According to r2SCAN+rVV10//rev-vdW-DF2, the reaction Ru(CH2CHCHCH2)(PhEt)* → Ru(cyclo[C(CH2CH2)CHCHCHCHCH])(CH2CHCHCH2)* + H* on Ru(10-15) precovered with 5.9 O per nm² (1.69 nm² cell, PhEt: ethylbenzene) (remark: the same calculation in rev-vdW-DF2 missed its lab check on clean surfaces' barriers; the layer rearranges into a higher form than its reference, and a lower one may exist; the search may have missed a lower arrangement of the layer; it binds differently on the clean surface) has a transition-state energy relative to that on the clean surface, both referenced to the gas phase of 1.67 eV.

At the r2SCAN+rVV10//rev-vdW-DF2 level, the surface reaction MoF6(ads) + B(ads) → MoF5(ads) + BF(ads) on Mo(321) bearing 16.2 preadsorbed B per nm² (supercell area of 1.11 nm²) (remark: the same calculation in rev-vdW-DF2 missed its lab check on clean surfaces' barriers; the search may have missed a lower arrangement of the layer; the clean surface's value is doubtful; it binds differently on the clean surface) shows a transition-state energy relative to that on the clean surface, both referenced to the gas phase of 2.06 eV.

At the RPBE//rev-vdW-DF2 level, the fragmentation of surface-bound Ir(CH2CHCH2)(CO)3 into surface-bound Ir(CO)3 and CH2CHCH2 on the (111) face of iridium initially covered by 3.1 CH2CHCH2/nm² (supercell area of 1.61 nm²) (remark: the barrier may be far too high, as the path may not begin at the reactant's lowest pose; the clean surface was searched harder than the layer) shows a transition-state energy relative to that on the clean surface, both referenced to the gas phase of 1.85 eV.

At the r2SCAN+rVV10//rev-vdW-DF2 level, the cleavage of CH3CH2I* into C2H5* and I* on the (111) face of rhodium predosed with 2.5 Me-amd per square nanometre (1.57 nm² cell, Me-amd: N,N'-dimethylacetamidinate) (remark: the same calculation in rev-vdW-DF2 missed its lab check on clean surfaces' barriers; the slab's lower magnetic state isn't used; the clean surface's cell may differ in width) shows a transition-state energy relative to that on the clean surface, both referenced to the gas phase of 0.24 eV.